Calculations on monoclinic FrAgCu$_{2}$Se$_{2}$ (C2/m) (+1% isotropic strain within the (010) plane) with TM yield a cell volume per atom of 30.6 Å3/atom. With DFT-LDA, we obtain for TiVC2 (R-3m) a resistivity–mean free path product in the basal plane of 10.86 10⁻¹⁶ Ω m² and a ρλ along the c-axis of 9.958 10⁻¹⁶ Ω m². Calculations on orthorhombic BaYAgSTe$_{2}$ (Cmcm) with GGA-PBEsol yield a conduction-band effective mass of 0.47 m_e. With DFT-LDA, we obtain for hexagonal MoVSe$_{4}$ (P$\bar{6}$m2) (remark: doubtful) a cell volume per atom of 18.8 Å3/atom. Calculations on Mn2OsC6As6 (P-31m) with SevenNet-l3i5 (machine-learned potential) yield a lowest Γ-point phonon frequency excluding acoustic modes (imaginary reported as negative) of -222.3 cm⁻¹. Calculations on Ba2IrZnO6 (No. 225) (under biaxial strain of +1% in the (001) plane) with GGA-PBEsol (remark: not the ground state; without LO-TO splitting) yield a highest-frequency Γ mode without LO–TO splitting of 724 cm⁻¹. With PET-OMat-S (machine-learned potential), we obtain for CaLi2SiSTe3 (Cm) a lowest Γ-point phonon frequency excluding acoustic modes (imaginary reported as negative) of 59.02 cm⁻¹. Calculations on monoclinic IrSnS (P2$_{1}$/c) with GGA-PBEsol yield a calculated band gap of 0.64 eV. With r2SCAN+rVV10, we obtain for hexagonal SnZnSe$_{2}$ (P6$_{3}$mc) a direction-averaged hole mass m$_{h}$ (harmonic mean) of 0.392 m_e. Calculations on LuBS3 (C2/m) with r²SCAN (remark: without LO-TO splitting) yield a highest-frequency Γ mode without LO–TO splitting of 684 cm⁻¹. Calculations on rhombohedral VW$_{2}$N$_{3}$ (R32) with MS-PBEl yield a mean density of states in a window of roughly ±0.2 eV centred on E$_{F}$ of 0.514 states/eV per atom. Calculations on monoclinic Sr$_{2}$Sc$_{2}$O$_{5}$ (C2/m) with GW (G0W0@r2SCAN) yield a calculated band gap of 5.35 eV. Calculations on orthorhombic Hf$_{3}$In (Fmmm) with r²SCAN (remark: doubtful: the average over energy may be far from the value at the Fermi level itself, and can even change the other way) yield a mean density of states in a window of roughly ±0.4 eV centred on E$_{F}$ of 0.769 states/eV per atom. Calculations on orthorhombic Al$_{2}$SiO$_{5}$ (Cmcm) with r²SCAN (remark: without LO-TO splitting) yield a highest-frequency Γ mode without LO–TO splitting of 1005 cm⁻¹. With PBEsol+SOC, we obtain for Gd2Si2O7 (C2/m) (at 10 GPa) a largest atomic spin magnetic moment of 6.737 Bohr magnetons and a largest orbital moment magnitude on any atom of 0.015 Bohr magnetons. Calculations on Ba2AuCu2 (R-3m) (on the lattice of Ba2RhCu2) with r2SCAN+SOC yield a mean density of states in a window of roughly ±0.2 eV centred on E$_{F}$ of 0.682 states/eV per atom. Calculations on orthorhombic Na$_{2}$HgBr$_{4}$ (Cmmm) with r²SCAN yield a heat of formation of -1.36 eV atom⁻¹. With SevenNet-l3i5 (machine-learned potential), we obtain for tetragonal RuNiCu$_{4}$ (P4/mmm) (remark: without LO-TO splitting) a highest-frequency Γ mode without LO–TO splitting of 267 cm⁻¹. Calculations on orthorhombic SrLaAu$_{4}$ (Cmmm) with r²SCAN (remark: doubtful: two programs disagree under PBEsol) yield a b lattice parameter of 8.291 Å. With r²SCAN, we obtain for rhombohedral CdB$_{2}$SiO$_{6}$ (R$\bar{3}$) a direction-averaged hole mass m$_{h}$ (harmonic mean) of 1.675 m_e. Calculations on orthorhombic BaAg$_{2}$InSn (Imm2) with r²SCAN yield a mean density of states in a window of roughly ±0.2 eV centred on E$_{F}$ of 0.411 states/eV per atom, a Drude plasma energy ħω_p averaged over directions of 4.211 eV and a product of resistivity and electron mean free path, averaged over directions of 23.53 10⁻¹⁶ Ω m². Calculations on tetragonal AgGa$_{2}$SbTe$_{2}$ (I$\bar{4}$m2) with SevenNet-0 (machine-learned potential) yield a heat of formation of -0.25 eV atom⁻¹. Calculations on hexagonal YAuIn (P$\bar{6}$2m) with WC yield a mean density of states in a window of roughly ±0.2 eV centred on E$_{F}$ of 0.353 states/eV per atom. With MACE-MPA-0+D3(BJ) (machine-learned potential), we obtain for trigonal Na$_{2}$H$_{6}$PtO$_{6}$ (P$\bar{3}$) a heat of formation of -1.31 eV atom⁻¹.